First-principles data

| Formula | Symmetry | Method | Result |
|---|---|---|---|
| KNa3Li12Si4O16 | I4/m, No. 87 | r2SCAN | bulk modulus B0 77 GPa |
| Li2MgZrO4 | I-4m2, No. 119 | r2SCAN+rVV10 | volume per atom 9.8 A^3/atom |